monoclinic nickel diphosphide / PET-OMAD-S (machine-learned potential) / θ_D from elastic constants: 509.2 K
V2LuYO8 (I-4) / PBEsol / θ_D from elastic constants: 475.9 K
BaH2 (barium hydride) (Pnma) / r2SCAN / θ_D from elastic constants: 261.0 K
InAu2 (I4/mmm) / PBEsol / θ_D from elastic constants: 142.9 K
YLaO2H2 (P-4m2), 1 + 1 superlattice / PBEsol / θ_D from elastic constants: 487.1 K
Mg2Li2Sr3P4 (P-3m1) / PBEsol / θ_D from elastic constants: 426.7 K
NbTaRb2O6 (Imm2) / PBEsol / θ_D from elastic constants: 406.8 K
Sc2TeSe (P-6m2) / LDA / θ_D from elastic constants: 351.7 K
Al5InN4P2 (R3) / PBEsol / θ_D from elastic constants: 509.2 K
InNbO4 (indium niobate) (P2/c) / r2SCAN / θ_D from elastic constants: 483.0 K
Sr2PdSe (R-3m) / PBEsol / θ_D from elastic constants: 223.4 K
ZnCaLi2Sb2 (P-4m2) / PBEsol / θ_D from elastic constants: 228.2 K
Ni2CuIn (P4/mmm) / PBEsol / θ_D from elastic constants: 387.0 K
Al4MoTi3 (C2/m) / PBEsol / θ_D from elastic constants: 466.1 K
MnTa2Ti (P4/mmm) / PBEsol / θ_D from elastic constants: 336.1 K
TiCdCu2S2Se2 (Fmm2) / LDA / θ_D from elastic constants: 201.4 K
LaBr2Cl (Cmcm) / HSE06 / θ_D from elastic constants: 121.4 K
AgCuMg2Cs2Se4 (C2/m) / PBEsol / θ_D from elastic constants: 162.8 K
IrTa (Pnma) / PET-OMat-S (machine-learned potential) / θ_D from elastic constants: 302.7 K
Zn4SSeTe2 (I-42m) / PBEsol / θ_D from elastic constants: 257.3 K
SrNiH6 (R-3m) / AM05 / θ_D from elastic constants: 415.2 K
ZrSc2CaO6 (R-3) / PBEsol / θ_D from elastic constants: 601.2 K
MgHg2ZnTe4 (Pmm2) / PET-MAD-S 1.6 (machine-learned potential) / θ_D from elastic constants: 159.5 K
SnCdNaCsS4 (I-4) / PBEsol / θ_D from elastic constants: 191.2 K
FeCsF6 (R-3m) / HISS / θ_D from elastic constants: 155.3 K
ZnIn2Se4 (P-42m) / PBEsol / θ_D from elastic constants: 214.0 K
IrLiS2 (P-3m1) / PBEsol / θ_D from elastic constants: 336.8 K
SnIn2Te3S2 (P1) / PET-OMAD-S (machine-learned potential) / θ_D from elastic constants: 127.9 K
PtRu2Nb (P4/mmm) / HSE06 / θ_D from elastic constants: 499.2 K
AlGa2Sr2 (Immm) / HSE06 / θ_D from elastic constants: 231.5 K
Ca2NiPtIn4 (Amm2) / PBEsol / θ_D from elastic constants: 248.9 K
Cd2YAsO6 (R3) / HISS / θ_D from elastic constants: 511.6 K